Formula	Symmetry	Method	Electronic DOS in a window of about ±0.2 eV centered on the Fermi energy [states/eV per atom]
Zr3Fe4Sb2	P-62m	GGA-PBE	0.800